When Pd2PtZn2 intermetallic (Cmmm, No. 65) is calculated with r²SCAN, the ε2^inter(0.5 eV) is 24, the ε2^inter(0.75 eV) is 25, the ε2^inter(1 eV) is 25, the ε2^inter(1.25 eV) is 23, the ε2^inter(1.5 eV) is 20 and the ε2^inter(2 eV) is 15.
When Y2RhPdGa4 intermetallic (Amm2, No. 38) is calculated with r²SCAN, the ε2^inter(3 eV) is 11 and the ε2^inter(5 eV) is 10.
When terbium silver silicide (TbAg2Si2) (I4/mmm, No. 139) is calculated with r²SCAN, the ε2^inter(0.5 eV) is 19, the ε2^inter(0.75 eV) is 37, the ε2^inter(1 eV) is 32, the ε2^inter(1.25 eV) is 20, the ε2^inter(1.5 eV) is 16 and the ε2^inter(2 eV) is 15.
We ran r²SCAN on LaCu5Au7 intermetallic (Imm2, No. 44) and found that its ε2^inter(3 eV) is 11 and its ε2^inter(5 eV) is 5.2.
We ran r²SCAN on Mo2Rh4Pt3 intermetallic (C2/m, No. 12) and found that its ε2^inter(3 eV) is 22 and its ε2^inter(5 eV) is 6.2.
We ran r²SCAN on yttrium palladium boride (YPd12B4) (Im-3, No. 204) and found that its ε2^inter(0.5 eV) is 84, its ε2^inter(0.75 eV) is 38, its ε2^inter(1 eV) is 27, its ε2^inter(1.25 eV) is 28, its ε2^inter(1.5 eV) is 26 and its ε2^inter(2 eV) is 20.
We ran r²SCAN on SrMgGa intermetallic (P4/nmm, No. 129) and found that its ε2^inter(3 eV) is 9.9 and its ε2^inter(5 eV) is 3.2.
When BaPtSb (I41md) is calculated with r2SCAN+rVV10, the ε2^inter(0.5 eV) is 19, the ε2^inter(0.75 eV) is 22, the ε2^inter(1 eV) is 16, the ε2^inter(1.25 eV) is 12, the ε2^inter(1.5 eV) is 16 and the ε2^inter(2 eV) is 7.5.
When magnesium palladium arsenide (Mg2Pd8As) (Immm, No. 71) is calculated with r²SCAN, the ε2^inter(0.5 eV) is 57, the ε2^inter(0.75 eV) is 47, the ε2^inter(1 eV) is 44, the ε2^inter(1.25 eV) is 32, the ε2^inter(1.5 eV) is 26 and the ε2^inter(2 eV) is 18.
When bcc cobalt is calculated with r²SCAN, the ε2^inter(3 eV) is 18 and the ε2^inter(5 eV) is 4.0.
When Cu4In (I4/m) is calculated with r²SCAN, the ε2^inter(0.5 eV) is 16, the ε2^inter(0.75 eV) is 4.9, the ε2^inter(1 eV) is 2.2, the ε2^inter(1.25 eV) is 1.2, the ε2^inter(1.5 eV) is 0.82 and the ε2^inter(2 eV) is 0.97.
When La6C2NS3 (C2/m) is calculated with r²SCAN, the ε2^inter(3 eV) is 4.0 and the ε2^inter(5 eV) is 7.7.
When Sc3PtCu2 intermetallic (P-3m1, No. 164) is calculated with r²SCAN, the ε2^inter(3 eV) is 5.8 and the ε2^inter(5 eV) is 11.
We ran r²SCAN on Sr3Al2Si4 (C2/m) and found that its ε2^inter(0.5 eV) is 28, its ε2^inter(0.75 eV) is 32, its ε2^inter(1 eV) is 23, its ε2^inter(1.25 eV) is 11, its ε2^inter(1.5 eV) is 7.7 and its ε2^inter(2 eV) is 5.9.
We ran r²SCAN on La4AgIn3 intermetallic (P4/mmm, No. 123) and found that its ε2^inter(0.5 eV) is 44, its ε2^inter(0.75 eV) is 44, its ε2^inter(1 eV) is 38, its ε2^inter(1.25 eV) is 31, its ε2^inter(1.5 eV) is 25 and its ε2^inter(2 eV) is 24.
When Zr3Ir2AuZn3 intermetallic (P-62m, No. 189) is calculated with r²SCAN, the ε2^inter(0.5 eV) is 121, the ε2^inter(0.75 eV) is 66, the ε2^inter(1 eV) is 28, the ε2^inter(1.25 eV) is 19, the ε2^inter(1.5 eV) is 16 and the ε2^inter(2 eV) is 24.